With DD-PBE0, we obtain for F occupying the oxygen site in amorphous 1:3:2 In-Ga-Zn oxide (EF − E_CBM = 0, vs. ½F₂ and ½O₂) (remark: a learned potential made the glass; not checked against measurements; some of its traps are shallow in r2SCAN, and may ionise in a larger cell) a std. dev. of formation energy over sites, q = -1 of 0.47 eV.

Calculations on C on O's site in HfO2 (space group Pca21) (charge +1, spin 1/2, on the O site with 4 Hf at a mean 2.18 Å, about C1 symmetry, nucleus: O with 3 Hf at 2.04 to 2.15 Å, 2.72 Å from the atom with the most spin) with HSE06 hybrid DFT (remark: the electron may be partly the host's own) yield a Np↑ − Np↓ in the atom's PAW sphere of 0.024 electrons.

Calculations on the reaction BuPO3H2 → C4H10O3P* + H* (by C-H scission; BuPO3H2 = butylphosphonic acid) on clean Ru(0001) (1.01 nm² supercell) with r2SCAN+rVV10 (remark: crowded by its periodic images) yield a dTS(C–H) of the bond cleaved in the reaction of 1.41 Å and a lower bound on the imaginary frequency of the transition state of 841 cm^-1.

With HSE06 hybrid DFT, we obtain for Si-site Ir in α-quartz SiO₂ (space group P3₂21, #154) (energetically preferred configuration in each charge state) (remark: not checked against measurements) a ΔE^f (q = +1, EF = Ev, hydrostatic, ΔV/V0 = -1.5%) of -2 meV, a ΔE^f (q = +1, EF = Ev, hydrostatic, ΔV/V0 = +1.5%) of 10 meV, an E_form(ε_biax = -2%) − E_form(ε_biax = 0), (001) plane, q = +1, EF = EV of -64 meV, an E_form(ε_biax = +2%) − E_form(ε_biax = 0), (001) plane, q = +1, EF = EV of 93 meV, a ΔE_form (-1% strain, uniaxial stress ∥ [100], q = +1, EF at VBM, most stable orientation) of -50 meV and a ΔE_form (+1% strain, uniaxial stress ∥ [100], q = +1, EF at VBM, most stable orientation) of 12 meV.

With HSE06 on r2SCAN geometries, we obtain for a Ga atom (bonded to 5 O; 3.09 Å from the defect) at an O vacancy holding one H (charge -1; as H on metal; the missing O was bonded to 2 In and 1 Zn; nearest metals In at 1.6 Å, In at 1.8 Å, Zn at 2.2 Å, Zn at 2.6 Å and In at 3.4 Å) in low-density amorphous InGaZnO₄ (5.24 g/cm³) (remark: such values missed their lab check; a learned potential made the glass; metals trap two of the electrons, and in HSE06 such forms are almost never as stable as charge +1) a ⁷¹Ga C_Q of 12.8 MHz.

Calculations on substitutional Re at the Zr site in a freestanding β-ZrNCl monolayer with HSE06 hybrid DFT (remark: such sites, shapes and spins missed their lab check) yield a M_tot (spin only, q = 0) of 1 μB, a nearest-neighbor Re–N distance in charge state -1 of 2.14 Å, an atomic charge of Re by Bader partitioning, total charge -1 of 1.56 e, a M_tot (spin only, q = -2) of 3 μB, a nearest-neighbor Re–N distance in charge state -2 of 1.99 Å and an atomic charge of Re by Bader partitioning, total charge -2 of 1.21 e.

Calculations on Hf(NMe2)4 adsorbed on bare TiN(100) (molecular adsorption, coverage 0.86 nm⁻²) with r2SCAN+rVV10 yield a Bader net charge on the adsorbed molecule or its fragments of -0.22 e and an adsorbate-induced work-function shift, Δφ of -0.39 eV.

With r2SCAN+rVV10, we obtain for polar orthorhombic (Pca21) HfO2 with Lu on 12.5% of the cation sites and Ta on 12.5% of the cation sites (stress-free, one quasi-random Hf24Lu4Ta4O64 cell, uniform polarization reversal with oxygen crossing the cation planes, through Pbcm) (remark: not checked against measurements) a ferroelectric switching energy barrier of 157.4 meV per formula unit, a relative energy of the reversed state (initial state = 0, dopants not redistributed) of 0.0 meV per formula unit and a Psp (half the switching charge along c) of 67.8 μC/cm2.

With r2SCAN+rVV10 on rescaled rev-vdW-DF2 geometries, we obtain for a single In-for-Ni substitution 0.3 Å under the mixed Ni–Si termination of NiSi(111) (indexed with b < a < c, In off-site after relaxation) (remark: the same calculation in rev-vdW-DF2 missed its lab check on pure metals; metastable, as the impurity lies lower away from the site) an In-for-Ni substitutional energy with μ(In) = E(InH₃, gas) − (3/2)E(H₂, gas) and μ(Ni) = E(FM bulk Ni) per atom of -1.15 eV.

With LC-ωPBE-D3(BJ)/SMD//B3LYP-D4, we obtain for the aqueous reaction H3PO4 + Si(OH)2(OSiH3)2 → H2O + Si(OH)(OSiH3)2(OP(O)(OH)2) (undissociated molecules at 1 mol/L in pure water, no explicit solvent) (remark: checked against only a few measurements) a ΔG at 25 °C of -0.8 kJ mol⁻¹.

Calculations on F_O at the (11-20) prismatic stacking fault in O1 Zn1 (space group P6₃mc, #186) (R = 1/2[1-101], q = +1) with HSE06 on r2SCAN geometries (remark: not checked against measurements) yield a segregation energy at the site closest to the fault plane (negative = bound) of -0.320 eV.

With HSE06 on r2SCAN geometries, we obtain for a Zn atom (bonded to 5 O; 3.35 Å from the defect) at interstitial H (charge -1; as H on metal; nearest metals In at 1.9 Å, Zn at 1.9 Å, Zn at 3.0 Å, In at 3.1 Å and In at 3.3 Å) in amorphous multicomponent oxide with In, Ga and Zn cations in a mole ratio of 5:1:6 (remark: such values missed their lab check; a learned potential made the glass; usually not the lowest form at this charge; the sign means little, as η is near 1) a ⁶⁷Zn quadrupole coupling C_Q (eQV_zz/h) of -16.7 MHz.

Calculations on interstitial Al in cubic GaAs (defect charge +3, conc. 1E20 cm-3, temp. 300 K, relaxation-time approx., w/o free-carrier scattering) with r2SCAN + T-matrix and Boltzmann transport (remark: this method missed its lab check on dopants that give free carriers; the defect's scattering is probably a little low) yield a ν at 50% cumulative κL of 1.4 THz and a phonon mean free path (MFP) at which cumulative κ reaches 50% of the total of 360 nm.

Calculations on wurtzite-type AlN with boron substituted on 2.08% of the cation sites (zero external stress, single Al₄₇BN₄₈ SQS cell, concerted ferroelectric switching via layered hexagonal geometry) with HSE06 on r2SCAN+rVV10 geometries yield a calculated band-gap energy (at the transition state) of 4.51 eV.

With HSE06 hybrid DFT, we obtain for Cr on a lattice site in Si-I (charge 0, spin 1, about Td symmetry, nucleus: Si with 3 Si at 2.35 Å and 1 Cr at 2.44 Å, 2.44 Å from the atom with the most spin, mean of 4 alike) (remark: may be spin-contaminated; the isotropic part lacks core polarization) an A_iso(²⁹Si) of 89.8 MHz and an axial spin-dipolar term b of the ²⁹Si A-tensor (A∥ = a_iso + 2b) of 12.4 MHz.

Calculations on Ca and Hf co-doped wurtzite AlN (16.7% and 16.7% of cation sites, respectively) ((0001) film, biaxial strain ε = -1%, one quasi-random cation arrangement in an Al₃₂Ca₈Hf₈N₄₈ cell) with DFT (PBEsol) (remark: the same calculation in r2SCAN+rVV10 missed its lab check) yield an optical dielectric constant normal to the c-axis of 5.42 and an electronic dielectric constant along [0001] of 5.62.

With r2SCAN+rVV10//rev-vdW-DF2, we obtain for the elementary step Al(C₂H₅)₂F* → Al(C₂H₅)₂* + F* at the Al/Rh-terminated (110) surface of RhAl (remark: this method puts whole depositions too far uphill) a reaction energy for separately adsorbed reactants and products of 0.87 eV.

With r2SCAN+rVV10, we obtain for a free-standing (010) film of 6 cation layers cut from monoclinic (P21/c) ZrO2 (with 2 H2O taken up on each face per 27 Å² cell) (remark: this method missed its lab check) a surface energy (mean of both faces, relative to the crystal and free H2O at 0 K) of -0.14 J/m² and an adsorption energy per H₂O relative to the bare film (negative if favorable) of -1.458 eV.

Calculations on a Ga atom (bonded to 5 O; 2.99 Å from the defect) at interstitial H (charge -1; as a hydroxyl; nearest metals Ga at 2.2 Å, Ga at 2.7 Å, Ga at 3.0 Å, Ga at 3.2 Å and Ga at 3.3 Å) in amorphous form of Ga₂O₃ with LAK on r2SCAN geometries (remark: such values missed their lab check; a learned potential made the glass; metals trap two of the electrons, and in HSE06 such forms are almost never as stable as charge +1; includes a lasting rearrangement of the glass) yield a ⁷¹Ga C_Q of -20.4 MHz.

With PBE0-D3(BJ)/SMD//B3LYP-D4, we obtain for wet-chemical oxidation of the Ge–Ge bond in the germanium model Ge(OH)₃-GeH₃ with aqueous H₂O₂ as the oxidant (explicit solvation by 3 extra waters, 1 molar etchant, oxidation in more than one elementary step) (remark: this method missed its lab check; ωB97M-V's barriers for Ge and SiGe are far above those from measured etch rates) an effective activation Gibbs energy at 25 °C (maximum rise above the lowest preceding minimum, reactants included) of 110.0 kJ mol⁻¹ and a decadic logarithm of the Eyring–Polanyi rate per bond in s⁻¹ at 25 °C with etchant at 1 mol dm⁻³ of -6.5.

Calculations on an individual P atom on the (100) surface of Cu with r2SCAN+rVV10 yield a nearest-neighbor Cu distance at the lowest-energy site of 2.23 Å, an adatom z coordinate at its ground-state site, with the clean surface's topmost atom at z = 0 of 1.31 Å, a Bader charge q in the most favorable site of -0.43 e and an absolute Hirshfeld spin moment of the adatom at its most stable site of 0.00 μB.

Calculations on Si2H6 adsorbed on amorphous Si3N4 with 4.3 NH2 and 4.3 NH per nm² (1.16 nm² cell, gas at 10 Pa) with transition-state theory on ωB97M-V//r2SCAN+rVV10 (remark: not checked against measurements; one patch of a glass that a learned potential made; the slab has a lower form) yield a log10 of the equilibrium site occupancy (fraction of sites) by the intact molecule at 250 °C, neglecting reactions of -6.9.

Calculations on the product complex of the gas-phase protolysis Cu(acac)2 + HCl → Cu(acac)Cl + Hacac (doublet; Hacac: acetylacetone (enol), acac: acetylacetonate) with ωB97X-D3(BJ) yield an entropy relative to the separated reactants at 298 K and 1 bar of -123.0 J/(mol K), a net Hirshfeld charge on the first reactant moiety of 0.29 e and a spin density summed over the first reactant's atoms of 0.90.

Calculations on the reaction Al(C2H5)2(hfac)* → Al(C2H5)(hfac)* + C2H5* on Al-terminated θ-CuAl2(001) (hfac: hexafluoroacetylacetonate) with harmonic transition-state theory on rev-vdW-DF2 (remark: this method missed its lab check on barriers; the barrier may be too low, as DFT didn't follow the whole path) yield a 200 °C forward rate constant, log10(k/s⁻¹) of 7.9, a 300 °C forward rate constant, log10(k/s⁻¹) of 8.7, a 400 °C forward rate constant, log10(k/s⁻¹) of 9.3, a log10 of the backward rate constant in site⁻¹ s⁻¹ at 300 °C and unit coverages of 4.8 and a log₁₀ of the surface reaction probability per collision from the gas phase at 300 °C of 0.0.

With PBE0-D3(BJ)//ωB97X-D3(BJ), we obtain for the gas-phase ion-pair formation e⁻ + Rh(EtCp)(C2H4)2 → Rh(C2H4)2⁺ + EtCp⁻ + e⁻ (remark: not checked against measurements; a ground state's spin is unsure) a thermochemical threshold Eth(0 K) of 8.62 eV.

With HSE06 (partly with r2SCAN force constants) + T-matrix and Boltzmann transport, we obtain for Al-site Sr in wurtzite AlN (defect charge -1, concentration 1e20 cm⁻³, carrier-phonon scattering not included) (remark: the same calculation in r2SCAN missed its lab check on dopants that give free carriers) an average phonon-defect scattering rate at 2 THz due to the mass difference only of 0.73 ns⁻¹, an average phonon-defect scattering rate at 3 THz due to the mass difference only of 5.4 ns⁻¹, an average phonon-defect scattering rate at 4 THz due to the mass difference only of 32 ns⁻¹, an average phonon-defect scattering rate at 6 THz due to the mass difference only of 200 ns⁻¹, an average phonon-defect scattering rate at 8 THz due to the mass difference only of 60 ns⁻¹ and an average phonon-defect scattering rate at 12 THz due to the mass difference only of 61 ns⁻¹.

With DFT (PBEsol), we obtain for monoclinic ZrO₂, space group P21/c, doped with manganese (3.12% of cation sites) and containing 1.56% compensating oxygen vacancies (relaxed lattice parameters and positions (zero stress), one Zr₃₁MnO₆₃ SQS, no configurational averaging) an εr^S (static, mean) of 20.4, a smallest principal static relative permittivity, strain-clamped of 17.1, an intermediate principal value of the clamped static dielectric tensor of 21.3 and an ε_max^S (static, largest principal value) of 22.8.

Calculations on CH₃NC(CH₃)NC* + O* -> CH₂NC(CH₃)NC* + OH* on Ir (111) with r2SCAN+rVV10//rev-vdW-DF2 (remark: the same calculation in rev-vdW-DF2 missed its lab check) yield an activation barrier with respect to the separately adsorbed reactants of 1.21 eV.

Calculations on 1T-TiTe2 (space group P-3m1) (r2SCAN structure) with LAK (remark: without dispersion, so weakly bound layers or chains may lie too far apart; the lattice has imaginary phonons at 295 K in one or more functionals) yield a (ρ₀λ)_a, constant mean free path of 27.6 ×10⁻¹⁶ Ω m², a ρ₀λ product along c (constant mean free path approximation) of 209 ×10⁻¹⁶ Ω m² and a ρλ (constant λ, from direction-averaged σ) of 38.9 ×10⁻¹⁶ Ω m².

Calculations on SiCl₄* dissociation to SiCl₃* + Cl* at the (211) surface of rhodium with r2SCAN+rVV10//rev-vdW-DF2 (remark: not checked against measurements; the slab's lower magnetic state isn't used) yield a reaction energy for separately adsorbed reactants and products of -2.41 eV.

Calculations on Cl substituting for Ni at the metastable form of the coincidence interface of NiAl(110) with N-terminated wurtzite AlN(000-1) (one solute per 0.93 nm² of interface, lattice-matched at 8:11 surface cells with a 12.4° twist, mismatch strain of 3.7% and -2.7% taken up by AlN) with r2SCAN meta-GGA (remark: not checked against measurements; an idealized interface, with no sites tried inside the AlN; the clean interface may be only metastable; the solute relaxes over 1 Å off that site) yield a min E_seg vs. substitutional solute in bulk NiAl (E_seg < 0: segregation favored) of -3.52 eV.

With r2SCAN+SOC, we obtain for PdBi (space group P63/mmc) (remark: not checked against measurements) an a-axis Drude plasma energy squared of 37.8 eV² and a cc component of the squared intraband plasma frequency, (ħω_p,cc)² of 31.4 eV².